## tetragonal calcium copper nickel arsenide Ca₂Cu₃NiAs₄ (space group P4̄m2, no. 115)
PBEsol+DMFT results
computed band gap: 0.00 eV

## cubic francium tungsten fluoride Fr₂WF₆ (space group Fm3̄m, no. 225), neutral Fr self-interstitial (Frᵢ), supercell size: 36 atoms, reference: pure elements
DFT (PBEsol) results
formation energy: 0.44 eV

## Zr2N (space group I41/amd), (001) surface, 7.1 Å film
HSE06 hybrid DFT results
remark: doubtful: it includes the strain energy of another functional's geometry
surface energy: 1.85 J/m²

## hexagonal lutetium platinum arsenide LuPtAs (space group P6₃/mmc, no. 194), Ni substitutional on Pt (NiPt), 1/12 substitution
HSE06 hybrid DFT results
density of states within about 0.4 eV of the Fermi level: 0.183 states/eV per atom